DFT results

hydroxylated α-cristobalite SiO<sub>2</sub>(101) with 4.9 single silanols per nm², etch step (*CH2)2(*O)SiF + HF(g) + NH3(g) → (*CH2)(*O)SiF2 + *CH3 + NH3(g) (HF breaking the Si-C back bond, with NH3 as the proton's relay; CH2 in place of two of the site's O neighbours), surface unit cell of 1.63 nm² by r²SCAN+rVV10 (remark: this method missed its lab check on barriers; a higher saddle may lie on the way; the saddle covers only a later part of the step; the saddle covers only part of the step) → reverse barrier from the adsorbed products 1.55 eV
(100) ScF<sub>3</sub> at the fivefold site, ligand transfer F* + BCl3 → Cl* + BFCl2, which hands Cl to a top Sc atom (originally bonded to 5 F; already with 2 Cl in place of as many F), surface unit cell of 1.62 nm² by r²SCAN+rVV10 (remark: this method missed its lab check on barriers; a higher saddle may lie on the way; other bonds change too; the saddle covers only a later part of the step; the saddle covers only part of the step) → reverse barrier from the adsorbed products 0.95 eV
Br/Ge(100)-(2×1) with Br-Ge-Ge-Br dimers, etch step (*Ge)GeBr3 + HBr(g) → *GeH + GeBr4(g) (HBr breaking the last Ge-Ge back bond; once the site has reacted with 2 HBr), 1.28 nm² supercell by RPBE//r²SCAN+rVV10 (remark: r2SCAN+rVV10 missed its lab check on barriers; a barrierless path may exist; a higher saddle may lie on the way; includes the strain of a crowded layer; may include the relief of strain in an etched pit; the saddle covers only a later part of the step; the saddle covers only part of the step) → reverse barrier from the adsorbed products 1.99 eV
an O vacancy near the interface of HfO2 on GaN(0001), 0.8 Å into the amorphous HfO2 from interface 1, the Ga face, (0001), of GaN against HfO2, total charge +2, reaction: H in the O vacancy + H on a nearby anion → the vacancy + H2 by HISS (remark: one path at one site in one model; may include a change elsewhere in the stack; not checked against measurements) → reverse energy barrier 0.43 eV